First-principles data

| Compound | Space group | Method | Average electron effective mass [m_e] |
|---|---|---|---|
| NaMnVSe₃ | P2₁/m | r2SCAN meta-GGA | 3.30 |
| Cs3BaPb2Cl9 | P-3m1 | r2SCAN+rVV10 | 0.64 |